When a surface Al atom (bonded to 3 O, and to N of the adsorbate; 0.4 Å above the adsorbate-free surface's top heavy atom; one of 3 alike) beside intact adsorbed Al(NMe2)3 on clean α-Al₂O₃(0001) (surface coverage 0.73 nm⁻²) is calculated with r2SCAN ΔSCF on r2SCAN+rVV10 geometries (remark: its lab check passed, but had no case like this; partly dissociated, with a bond stretched by over 18%), the Al 2p3/2 relative binding energy (substrate line set to zero) is -0.34 eV, the Al 2p3/2 XPS shift due to initial-state effects, measured from the substrate's own peak is -0.53 eV and the final-state contribution to the Al 2p3/2 core-level shift relative to the substrate peak is 0.19 eV.
When a surface Al atom (bonded to 3 N, and to C of the adsorbate; level with the adsorbate-free surface's top heavy atom; one of 2 alike) beside adsorbed HfCp(NMe2)3 (with a ligand detached from its metal) on clean AlN(101̄0) surface (surface coverage 0.59 nm⁻²) is calculated with HSE06 ΔSCF on r2SCAN+rVV10 geometries (remark: its lab check passed, but had no case like this; partly dissociated, with a bond stretched by over 18%; at best metastable, as a reacted form is lower), the Al 2p3/2 relative binding energy (substrate line set to zero) is 0.17 eV.
We ran HSE06 ΔSCF on r2SCAN+rVV10 geometries on an Al atom (in C6H19AlN3; bonded to 3 N, and to O of the surface) of reacted Al(NMe2)3 (turned into C6H19AlN3 (with H from the slab, on Hf and O)) on HfO₂ (amorphous, 6.7 surface OH per nm²) (surface coverage 0.84 nm⁻²) (remark: not checked against measurements; one small patch, and a learned potential made the glass; other products may be lower) and found that its core-level Al 2p3/2 binding-energy shift (relative to Al bonded to 3 N in gaseous Al(NMe2)3) is 0.05 eV.
We ran PBEsol ΔSCF on r2SCAN+rVV10 geometries on a surface Al atom (bonded to 6 Ni and 2 Al, and to Cl of the adsorbate; 0.1 Å above the adsorbate-free surface's top heavy atom) beside intact adsorbed WOCl4 on bare NiAl(110) (coverage 1.08 per nm²) (remark: its lab check passed, but had no case like this; partly dissociated, with a bond stretched by over 18%) and found that its Al 2p3/2 relative binding energy (substrate line set to zero) is 0.37 eV.
When an Al atom (in C2H6Al; bonded to 2 C, and to 2 O of the surface) of the adsorbed product of the step O-H* + AlMe3 → O-AlMe2* + CH4 on Ge(100)-(2×1), with one OH and one H on each dimer, and every OH on the same side of the row (coverage 0.78 per nm²) is calculated with r2SCAN ΔSCF on r2SCAN+rVV10 geometries (remark: not checked against measurements; the product may have lower forms), the E_B(Al 2p3/2) − E_B(Al 2p3/2, Al bonded to 3 C in gaseous AlMe3) is -2.01 eV, the initial-state effect on the Al 2p3/2 CLBE shift, referenced to Al bonded to 3 C in AlMe3 vapor is -0.41 eV and the ΔE_FS, final-state Al 2p3/2 shift relative to Al with 3 C neighbours in free trimethylaluminium is -1.60 eV.
We ran PBEsol ΔSCF on r2SCAN+rVV10 geometries on an Al atom (in C2H6Al; bonded to 2 C, and to 2 O of the surface) of the adsorbed product of the step O-H* + AlMe3 → O-AlMe2* + CH4 on α-quartz SiO₂(0001) surface at a geminal hydroxyl coverage of 9.7 nm⁻² (surface coverage 0.70 nm⁻²) (remark: not checked against measurements; the product may have lower forms) and found that its E_B(Al 2p3/2) − E_B(Al 2p3/2, Al bonded to 3 C in gaseous AlMe3) is -0.71 eV.